According to GLLB-SC, InGa5N6 [Cm] (+3% uniaxial strain along [100], other dimensions held) has a calculated electronic band gap of 2.01 eV.